compound, symmetry, theory, enthalpy of formation [eV/atom]
MgHfPd2Sb2, I-42d, r2SCAN, -0.78
Lu15ScO24, C2, r2SCAN, -3.86